Calculations on Mg incorporated on the Al sublattice (Mg(Al)) in θ-alumina (C2/m) (aluminum site having 6 oxygen neighbours, mean distance 1.93 Å, excess of spin-up over spin-down worth 2 μB at charge +1 and 1 μB at charge 0) with DFT-HSE06 (remark: from an extrapolated curve; such values missed their lab check) yield a reorganization energy in charge state +1, from the optimized geometry of charge state 0 of 0.98 eV and a SHR in charge state +1, from the geometry of charge state 0 of 16. With DFT-r2SCAN, we obtain for a complex of interstitial H and a C interstitial (Hᵢ–Cᵢ) in 4H-silicon carbide (P6₃mc) (M_tot = 1 μ_B at q = 0, M_tot = 0 μ_B at q = -1, metastable state at q = -1) (remark: such values missed their lab check) a reorganization energy in charge state 0, from the optimized geometry of charge state -1 of 0.32 eV, a SHR in charge state 0, from the geometry of charge state -1 of 3.7, an effective vibrational quantum ħΩ at charge 0 along the generalized coordinate Q between charge states 0 and -1 of 76 meV, a reorganization energy in charge state -1, from the optimized geometry of charge state 0 of 0.29 eV, a SHR in charge state -1, from the geometry of charge state 0 of 3.5 and an effective vibrational quantum ħΩ at charge -1 along the generalized coordinate Q between charge states 0 and -1 of 74 meV. With DFT-r2SCAN, we obtain for Cd incorporated on the Zr sublattice (Cd(Zr)) in monoclinic zirconia (P2₁/c) (spin magnetic moments of 2 and 1 μB in charge states +2 and +1, respectively) (remark: the same atoms are lower as another defect; one charge would lose its carrier to a band; depends on the cell's size; from an extrapolated curve; such values missed their lab check) a reorganization energy in charge state +2, from the optimized geometry of charge state +1 of 0.31 eV and a SHR in charge state +2, from the geometry of charge state +1 of 4.4. Calculations on P incorporated on the O sublattice (P(O)) in wurtzite zinc oxide (spin magnetic moments of 1 and 0 μB in charge states +4 and +3, respectively) with HISS (remark: it has rearranged away from the named sites; one charge is never the lowest (negative U); the same atoms are lower as another defect; an unsure charge correction; such values missed their lab check) yield a reorganization energy in charge state +4, from the optimized geometry of charge state +3 of 1.23 eV and a reorganization energy in charge state +3, from the optimized geometry of charge state +4 of 1.27 eV. With r2SCAN with HSE06 band edges, we obtain for a substitutional Ir impurity (Ir(Ge)) in diamond-cubic germanium (remark: an unsure finite-size correction; unreliable, as a larger cell changes the relaxation energy greatly; this method missed its lab check on levels) a relaxation energy for hole capture in charge state -1 of 0.21 eV. With DFT-HSE06, we obtain for Al on As's site in zinc-blende AlAs (F-43m) (net spin 1 μB at charge -1 and 0 μB at charge -2) (remark: such values missed their lab check) a reorganization energy in charge state -1, from the optimized geometry of charge state -2 of 0.27 eV, a SHR in charge state -1, from the geometry of charge state -2 of 14, an effective vibrational quantum ħΩ at charge -1 along the generalized coordinate Q between charge states -1 and -2 of 18 meV, a reorganization energy in charge state -2, from the optimized geometry of charge state -1 of 0.28 eV, a SHR in charge state -2, from the geometry of charge state -1 of 15 and an effective vibrational quantum ħΩ at charge -2 along the generalized coordinate Q between charge states -1 and -2 of 17 meV. With DFT-r2SCAN, we obtain for an oxygen divacancy (V(O)–V(O)) in baddeleyite-type hafnium oxide (4-fold Hf-coordinated O site (mean distance 2.20 Å) and 3-fold Hf-coordinated O site (mean distance 2.08 Å), total magnetic moment 0 μB for q = +2 and 1 μB for q = +1, metastable configuration for q = +2) (remark: the pair isn't bound at some charges; such values missed their lab check) a reorganization energy in charge state +2, from the optimized geometry of charge state +1 of 0.79 eV, a SHR in charge state +2, from the geometry of charge state +1 of 26, an effective vibrational quantum ħΩ at charge +2 along the generalized coordinate Q between charge states +2 and +1 of 22 meV, a reorganization energy in charge state +1, from the optimized geometry of charge state +2 of 0.78 eV, a SHR in charge state +1, from the geometry of charge state +2 of 26 and an effective vibrational quantum ħΩ at charge +1 along the generalized coordinate Q between charge states +2 and +1 of 22 meV. With HISS, we obtain for Zr incorporated on the Y sublattice (Zr(Y)) in cubic yttrium oxide (6-fold O-coordinated Y site, mean distance 2.28 Å, total magnetic moment 0 μB for q = +1 and 1 μB for q = 0, metastable configuration for q = +1) (remark: such values missed their lab check) a reorganization energy in charge state +1, from the optimized geometry of charge state 0 of 1.23 eV, a SHR in charge state +1, from the geometry of charge state 0 of 23, an effective vibrational quantum ħΩ at charge +1 along the generalized coordinate Q between charge states +1 and 0 of 50 meV and an effective vibrational quantum ħΩ at charge 0 along the generalized coordinate Q between charge states +1 and 0 of 48 meV.